Simulation summary

The (11-20) face of Pb3S2Se [#164] (8.4 Å thick film) was studied in LAK, where its E_vac − E_CBM equals 3.10 eV.
Within LDA, a sheet of 1T-Se2Sn (5 monolayers) is found to have an E_vac − E_CBM of 5.63 eV. Measurements on Se2Sn (P-3m1) find an electron affinity of 5.18 eV (n-type).
The (001) face of P2Pb2S7 [#5] (21.8 Å thick film) was studied in PBEsol, where its E_vac − E_CBM equals 3.85 eV.
The (100) face of AlO4V [#119] (7.4 Å thick film) was studied in PBEsol+U, where its E_vac − E_CBM equals 6.35 eV.
The (11-20) face of AlGa2P3 [#156] (3.9 Å thick film) was studied in PBEsol, where its E_vac − E_CBM equals 3.81 eV.
Within PBE, the (010) face of GeN4Si2 [#11] (4.4 Å thick film) is found to have an E_vac − E_CBM of 5.10 eV.
A sheet of Ga6Te3SeS2 was studied in PBEsol (remark: doubtful), where its E_vac − E_CBM equals 3.86 eV.
Within MS2, a sheet of 1T-HfS2 [P-3m1] (4 layers) is found to have an E_vac − E_CBM of 5.27 eV.
A sheet of MoSSe [#6] (1-layer) was studied in PBE+D3(BJ) (remark: doubtful), where its E_vac − E_CBM equals 4.35 eV.
A sheet of PbCl2 was studied in PW91, where its E_vac − E_CBM equals 4.33 eV.
Within PBE, the (111) face of diamond cubic Si [#227] (9.5 Å thick hydrogen-passivated film) is found to have an E_vac − E_CBM of 3.69 eV.
Within PBEsol, the (110) face of O4SiTh [#141] (10.1 Å thick film) is found to have an E_vac − E_CBM of 2.82 eV.
The (10-10) surface of Cu2InAlO4 [P-3m1] (13.5 Å film) was studied in PBE+U+D3(BJ), where its E_vac − E_CBM equals 4.63 eV.
The (001) face of CaH4Rb2 [#139] (14.6 Å thick film) was studied in HSE06@PBE, where its E_vac − E_CBM equals 0.63 eV.
The (001) surface of TiSiO4 [P21] (4.8 Å film) was studied in PBEsol, where its E_vac − E_CBM equals 5.25 eV.
The (11-20) face of LiNbO3-type O3TiZn (5.1 Å thick film) was studied in PBE, where its E_vac − E_CBM equals 3.93 eV.
Within HSE06, the (100) face of In2STe [#31] (4.2 Å thick film) is found to have an E_vac − E_CBM of 4.09 eV.
Within r2SCAN, the (110) face of periclase (MgO) (16.4 Å thick film) is found to have an E_vac − E_CBM of 2.08 eV. Experimentally, MgO (rocksalt, Fm-3m) has an electron affinity of 0.85 eV (300 K).
Within LDA, the (110) surface of GeSiO4 [C2221] (15.2 Å film) is found to have an E_vac − E_CBM of 4.55 eV.
A sheet of InSbSeTe2 [#160] (1-layer) was studied in PBE+D3(BJ) (remark: doubtful), where its E_vac − E_CBM equals 4.27 eV.
A sheet of CrO6Te [#6] (2 monolayers) was studied in HSE06 (remark: doubtful), where its E_vac − E_CBM equals 6.50 eV.
Within r²SCAN+rVV10, a sheet of HfSSe [#156] (4 monolayers) (remark: doubtful) is found to have an E_vac − E_CBM of 5.06 eV.
Within PBE, the (11-20) face of lithium niobite (LiNbO2) (7.2 Å thick film) is found to have an E_vac − E_CBM of 2.65 eV.
The (010) face of AlGa3S6 [#8] (3.7 Å thick film) was studied in PBE+D3, where its E_vac − E_CBM equals 4.07 eV.
The (010) face of CrF2 [#14] (11.6 Å thick film) was studied in HSE06, where its E_vac − E_CBM equals 3.26 eV.
Within PBE+D3(BJ), a sheet of BiInSe3 [R3m] (2 layers) (remark: doubtful) is found to have an E_vac − E_CBM of 5.15 eV.
Within HSE06@PBE, the (11-20) face of AlGa3N4 [#156] (6.3 Å thick film) is found to have an E_vac − E_CBM of 3.44 eV.
A (100) film of O2Si (≈8 Å thick, O → S substitution at the outermost O sites) was studied in PBEsol, where its E_vac − E_CBM equals 2.17 eV.
The (11-20) face of CdInO4Sc [#160] (7.0 Å thick film) was studied in HSE06+D3(BJ), where its E_vac − E_CBM equals 3.67 eV.
A sheet of α-BrHfN (1-layer) was studied in rVV10, where its E_vac − E_CBM equals 3.98 eV.
Within r2SCAN, the (110) face of beta-Cu2O7P2 (5.2 Å thick film) is found to have an E_vac − E_CBM of 6.43 eV.
The (010) surface of Ga2AlAs3 [Imm2] (12.2 Å film) was studied in LDA, where its E_vac − E_CBM equals 4.40 eV.